{"compound": "alpha-quartz O2Si", "space_group": "P3221, no. 154", "system": "O self-interstitial adjacent to an O self-interstitial, charge 0, spin 1, about C1 symmetry, nucleus: O with 2 Si at 1.60 to 1.61 Å, 2.47 Å from the atom with the most spin", "method": "r2SCAN on HSE06 geometries", "remark": "in a test radical the isotropic part was over 25% off the all-electron value", "isotropic ¹⁷O hyperfine constant A_iso [MHz]": 2.17, "¹⁷O anisotropic HFCC A_aniso (A∥ = A_iso + 2A_aniso) [MHz]": 0.39}
{"compound": "alpha-Al2O3", "space_group": "R-3c", "system": "interstitial H next to interstitial O, charge 0, spin 1/2, about C1 symmetry, nucleus: O with 4 Al at 1.83 to 2.04 Å, 3.81 Å from the atom with the most spin", "method": "r2SCAN on HSE06 geometries", "remark": "this charge is never the stable one; in a test radical the isotropic part was over 25% off the all-electron value", "isotropic ¹⁷O hyperfine constant A_iso [MHz]": -15.0, "¹⁷O anisotropic HFCC A_aniso (A∥ = A_iso + 2A_aniso) [MHz]": -5.09}
{"compound": "monoclinic HfO2", "space_group": "P21/c", "system": "C on O's site next to N on O's site, charge +2, spin 1/2, on the O site with 3 Hf at a mean 2.08 Å and the O site with 3 Hf at a mean 2.08 Å, about C1 symmetry, nucleus: O with 4 Hf at 2.11 to 2.32 Å, 3.52 Å from the atom with the most spin", "method": "DD-PBE0 on HSE06 geometries", "isotropic ¹⁷O hyperfine constant A_iso [MHz]": -6.19, "¹⁷O anisotropic HFCC A_aniso (A∥ = A_iso + 2A_aniso) [MHz]": -1.68, "C_Q(¹⁷O) [MHz]": -0.62, "net unpaired spin inside the atomic Voronoi polyhedron [electrons]": 0.011}
{"compound": "GaInO4Zn", "space_group": "P2/m, no. 10", "system": "W atom occupying an In lattice site adjacent to a vacancy on the In sublattice, Ga and Zn ordered in rows, charge +2, spin 1, on the In site with 6 O at a mean 2.19 Å and the In site with 6 O at a mean 2.19 Å, about C2 symmetry, nucleus: O with 2 Ga at 1.90 Å and 1 Zn at 1.99 Å, 2.85 Å from the atom with the most spin, mean of 2 alike", "method": "PBEsol on HSE06 geometries", "isotropic ¹⁷O hyperfine constant A_iso [MHz]": -2.60, "¹⁷O anisotropic HFCC A_aniso (A∥ = A_iso + 2A_aniso) [MHz]": -5.70, "C_Q(¹⁷O) [MHz]": 4.58, "net unpaired spin inside the atomic Voronoi polyhedron [electrons]": 0.067}
{"compound": "OZn", "system": "Cu atom occupying a Zn lattice site adjacent to a N atom occupying an O lattice site, charge +2, spin 1, about Cs symmetry, nucleus: O with 4 Zn at 1.94 to 1.97 Å, 2.89 Å from the atom with the most spin, mean of 2 alike", "method": "DD-PBE0 on HSE06 geometries", "isotropic ¹⁷O hyperfine constant A_iso [MHz]": -1.88, "¹⁷O anisotropic HFCC A_aniso (A∥ = A_iso + 2A_aniso) [MHz]": -1.16, "C_Q(¹⁷O) [MHz]": 0.65, "net unpaired spin inside the atomic Voronoi polyhedron [electrons]": 0.012}
{"compound": "monoclinic ZrO2", "space_group": "P21/c", "system": "As on Zr's site, charge 0, spin 1/2, about C1 symmetry, nucleus: O with 1 As at 1.79 Å and 2 Zr at 2.14 to 2.16 Å, 1.79 Å from the atom with the most spin", "method": "PBEsol on HSE06 geometries", "remark": "this charge is never the stable one", "isotropic ¹⁷O hyperfine constant A_iso [MHz]": -2.41, "¹⁷O anisotropic HFCC A_aniso (A∥ = A_iso + 2A_aniso) [MHz]": -7.04, "C_Q(¹⁷O) [MHz]": -4.95, "net unpaired spin inside the atomic Voronoi polyhedron [electrons]": 0.040}
{"compound": "HfZrO4", "space_group": "Pc", "system": "Sb on Hf's site, polar orthorhombic phase, Hf and Zr in alternate (001) planes, charge -2, spin 1/2, about C1 symmetry, nucleus: O with 1 Hf at 2.01 Å and 2 Zr at 2.08 to 2.17 Å, 2.17 Å from the atom with the most spin", "method": "HSE06 hybrid DFT", "remark": "this charge is never the stable one; a lower, rearranged state exists", "isotropic ¹⁷O hyperfine constant A_iso [MHz]": -1.18, "¹⁷O anisotropic HFCC A_aniso (A∥ = A_iso + 2A_aniso) [MHz]": -5.05, "C_Q(¹⁷O) [MHz]": 0.54, "η_EFG": 0.30, "net unpaired spin inside the atomic Voronoi polyhedron [electrons]": 0.068, "local p-channel spin population (PAW-sphere projection) [electrons]": 0.012}